First-principles data

At the r²SCAN+rVV10 level, NaAgP4Bi2Se12 (P1) (remark: doubtful: it includes the strain energy of another functional's geometry) shows an enthalpy of mixing ΔH_mix from the P21 end members NaP2BiSe6 and AgP2BiSe6 of 0.344 meV per atom.